DFT results

Calculations on a neutral I vacancy (next to 1 I and 3 Sr) in SrI4 (P-1) (30 atoms per supercell) with DFT (r2SCAN) yield a computed maximum bandgap in the neighbourhood of the Fermi energy of 0.872 eV and a computed energy separation between the highest filled and lowest empty states of 0.872 eV. With HISS, we obtain for a neutral Mg vacancy (next to 2 La, 10 Mg and 2 Sc) in Mg6LaSc (P4/mmm) (32 atoms per supercell) an electronic density of states near the Fermi level (within about 0.4 eV) of 0.476 states/eV per atom. With hybrid DFT (HSE06), we obtain for the Pd2NiSb6(11-20) surface (P-31m) (thickness t = 13.2 Å) an electron work function of 4.68 eV. With DFT (LDA), we obtain for the (100) surface of In3Al2Sb5 (I-4m2) (6.8 Å film) (remark: doubtful: the gap is so narrow that the bands may be crossed or inverted) a computed energy band gap of 0.08 eV. Calculations on a Cu atom occupying an In lattice site in wolframite-type indium orthovanadate (P2/c) (1-in-4 replacement) with rMS-RPBEl (remark: doubtful: it includes the strain energy of another functional's geometry) yield a substitution energy of 3.64 eV. With hybrid DFT (HSE06), we obtain for the SrPtIn4(110) surface (Cmcm) (thickness t = 13.2 Å) an electronic density of states near the Fermi level (within about 0.2 eV) of 0.354 states/eV per atom. With DFT (r2SCAN), we obtain for Hf substituting for Ti (site 3 of 3) in CrTi3TaC5 (R3m) (1 in 12) an electronic density of states near the Fermi level (within about 0.4 eV) of 0.283 states/eV per atom, a spin polarization near the Fermi level of 38.22 %, a total magnetic moment per cell of 8.963 μ_B and a maximum local spin moment of 2.172 μ_B. With PBEsol+D3, we obtain for the CdZn2SeTe2(100) surface (I-4m2) (thickness t = 10.7 Å) a computed Eg^dir of 1.446 eV. Calculations on BiMnO3 (bismuth manganese trioxide) (Pnma) with BEEF-vdW yield an electronic density of states near the Fermi level (within about 0.4 eV) of 0.154 states/eV per atom, a spin polarization near the Fermi level of 93.03 % and a maximum local spin moment of 3.690 μ_B. Experiment gives BiMnO3 (monoclinic perovskite, C2) an ordered moment of 3.2 μB (for Mn, 20 K, neutron powder diffraction). Calculations on a neutral Ge vacancy (8-fold site) in SrMg4Ge3 (P4/mmm) (pure-element reservoirs, 32-atom supercell) with hybrid DFT (HSE06) (remark: doubtful: it includes the strain energy of another functional's geometry) yield a ΔEf of 2.31 eV. Calculations on a Pb atom occupying an In lattice site in chalcopyrite silver indium ditelluride (1-in-8 replacement) with DFT (r2SCAN) (remark: doubtful) yield a total magnetic moment per cell of 0.500 μ_B and a maximum local spin moment of 0.065 μ_B. Calculations on Br substituting for Se in Ga2SSeTe (Cc) (1 in 6) with SCAN+rVV10 (remark: doubtful: it includes the strain energy of another functional's geometry) yield a substitution energy of 1.20 eV. Calculations on an Al atom occupying a Mg lattice site (site 1 of 3) in SrMg6Ga2 (P4/mmm) (1-in-24 replacement) with DFT (r2SCAN) yield a lattice parameter a of 4.535 Å, a lattice parameter c of 10.16 Å, a ⟨dNN⟩ (dopant site, 12-fold coordination) of 3.136 Å and a ΔV/V (per-atom volumes) of -1.077 %. Calculations on La4HfAs5 (I4) with PET-OMat-S (machine-learned potential) (remark: without LO-TO splitting) yield a top zone-centre optical mode of 180 cm^-1. With BLYP+U, we obtain for a neutral Fe-on-Pd antisite in PdFeCl4 (I-4) (24-atom cell) a total magnetic moment per cell of 20 μ_B and a maximum local spin moment of 3.689 μ_B. With HISS+SOC, we obtain for the Cs3IrH6(110) surface (Fm-3m) (thickness t = 6.3 Å) an ionisation energy of 3.44 eV. With DFT (LDA), we obtain for Ta2NbSe6H3 (Cm) (remark: doubtful) an electron effective mass of 0.52 m₀. Calculations on a (100)-oriented surface of KCuO2 (potassium cuprate(III)) (Cmcm) (thickness t = 4.5 Å) with DFT (r2SCAN) yield an ionisation energy of 3.45 eV. With DFT (LDA), we obtain for Ge substituting for As (site 1 of 3) in Ga8PAs7 (Fmm2) (1 in 21) a computed maximum bandgap in the neighbourhood of the Fermi energy of 0.395 eV and a computed energy separation between the highest filled and lowest empty states of 0.000 eV. With hybrid DFT (HSE06), we obtain for a neutral Hf vacancy in ScHfPtPd (F-43m) (32-atom cell) an electronic density of states near the Fermi level (within about 0.4 eV) of 0.477 states/eV per atom. With hybrid DFT (HSE06), we obtain for the KLuO2(11-20) surface (P63/mmc) (thickness t = 8.4 Å) a computed Eg^dir of 2.920 eV. Calculations on the Ti4IrRh(101) surface (P4/mmm) (thickness t = 5.8 Å) with DFT (PBEsol) yield a computed energy band gap of 0.00 eV. With hybrid DFT (HSE06), we obtain for a neutral Cd-on-Hg antisite (next to 3 S and 1 Te) in Cd2Hg2S3Te (Pm) (pure-element reservoirs, 32-atom supercell) (remark: doubtful: it includes the strain energy of another functional's geometry) a ΔEf of -0.96 eV. Calculations on a thin film exposing the (001) face of La3Ag2Al4 (around 8 Å in thickness, indices relative to the ordered structure's axes, outermost Al exchanged for Mg) with DFT (LDA) yield an electronic density of states near the Fermi level (within about 0.2 eV) of 1.025 states/eV per atom.